First-principles data

We ran HSE06 on a (0001)-oriented nickel trifluoride surface [R3̄, #148] (outermost layer half a plane of Ni, subsurface 3 F, from the bulk band edges) (remark: The electron affinity lies outside the usual range, so it may be wrong) and found that its conduction band minimum below the vacuum level is 8.91 eV. We ran HSE06 on Si on Hf's site next to interstitial N in monoclinic HfO2 [P21/c] (remark: the host may rearrange around Si_Hf–N_i(-3); shallow levels aren't counted) and found that its lowest stable charge state q_min is -3 e. When the Be–Y complex (Be_{Al}–Y_{Al}) in aluminum nitride is calculated with HSE06 (remark: shallow levels aren't counted), the lowest stable charge state q_min is -1 e. We ran r2SCAN with HSE06 band edges on a P-site vacancy (V_{P}) in Ca₃Ga₂P₄ [C2/c, #15] (site (0.15, 0.09, 0.94), multiplicity 8, Wyckoff letter f) (remark: further charges may be stable) and found that its luminescence band width at 300 K for capture of a hole by the defect with charge -1 is 0.32 eV. When the (101) surface of MoSi2-type Hf2Cu [I4/mmm] (ending in half a plane of Cu over Hf) is calculated with r2SCAN, the outward shift δz of outer Cu atoms with respect to mid-slab is -0.16 Å. We ran HSE06 on the Li–Zn complex (Li_{Ga}–Zn_{Ga}) in gallium nitride (remark: the host may rearrange around Li_Ga–Zn_Ga(0)) and found that its binding energy (> 0 is attractive) for neutral pair from neutral constituents is 0.96 eV. When the Ga–H complex (Ga_{Al}–Hᵢ) in theta-alumina is calculated with r2SCAN, the metastable (+/0) donor level above the valence band is 4.44 eV and the metastable (0/-) acceptor level above the valence band is 2.46 eV. We ran r2SCAN on the (111) surface of Cu3GaAl2Se6 [C2] (ending in 3 Cu over 3 Se, 3 Cu, 3 Se and Ga2Al, from the bulk band edges) and found that its conduction band minimum below the vacuum level is 3.97 eV. When a (001)-oriented FeB-type thorium monosilicide surface (outermost layer ThSi, subsurface ThSi) is calculated with r2SCAN, the specific surface energy is 1.13 J/m2. We ran r2SCAN on a (110)-oriented Ag₃Rh(PO₄)₂ surface [C2/m, #12] (outermost layer AgO (out of AgPO), subsurface P (out of AgPO) and 2 O) and found that its specific surface energy is 1.01 J/m2. When La substituting for Sr (La_{Sr}) in BaSrCu₂Se₂F₂ [P4mm, #99] (optimal growth conditions for forming the defect) is calculated with r2SCAN with HSE06 band edges (remark: further charges may be stable), the ΔHf (EF = E_VBM + Eg/2) is 0.98 eV. When Ca₆AuN [C2/m, #12] is calculated with r2SCAN+rVV10, the formation energy is -0.51 eV atom⁻¹. When a (101̄)-oriented Ca₂CoSbO₆ surface [P2₁/c, #14] (outermost layer 2 O, subsurface O, from the bulk band edges) is calculated with r2SCAN+U, the IP is 6.30 eV. When a neutral Al vacancy in AgHg2AlS4 [I-42m] (Al-rich) is calculated with r2SCAN, the defect formation energy is 5.52 eV. When Mg substituting for La (Mg_{La}) in LaYTe₃ [Cmcm, #63] (optimal growth conditions for forming the defect) is calculated with r2SCAN+rVV10 with HSE06 band edges, the formation energy E_f of the defect with charge +1 for a Fermi level at the top of the valence band is 1.86 eV, the formation energy E_f of the defect with charge 0 for a Fermi level at the top of the valence band is 1.16 eV and the formation energy E_f of the defect with charge -1 for a Fermi level at the top of the valence band is 1.18 eV. We ran r2SCAN with HSE06 band edges on a Ca-site vacancy (V_{Ca}) in orthorhombic perovskite calcium titanate (remark: By its imaginary polar vibration the perfect crystal would distort at 0 K, and these numbers are for the undistorted form) and found that its (4+/3+) transition level above the valence band is 0.59 eV, its (4+/3+) transition level below the conduction band is 3.34 eV, its (3+/2+) triple donor level above the valence band is 1.02 eV, its (3+/2+) triple donor level below the conduction band is 2.90 eV, its (2+/2-) transition level above the valence band is 1.09 eV and its (2+/2-) transition level below the conduction band is 2.83 eV.